Crystal, Space group, Theory, Result
ZnNi2WO6, "R3, #146", r²SCAN+U, elastic modulus c15 5.3 GPa
RbCoVSe3, "P21/m, #11", r2SCAN, E_hull 17 meV atom⁻¹; cohesive energy (E_coh) 3.86 eV per atom; ρ 4.87 g/cm³